Computed values

1. WGe2SiO8 (Immm), +1.2% (001) biaxial strain: PBE DOS near EF (about ±0.4 eV) 0.230 states/eV per atom, energy difference ΔE with respect to the unstrained lattice 4.109 meV/atom, ⟨σ∥⟩ (tension positive) 5.773 GPa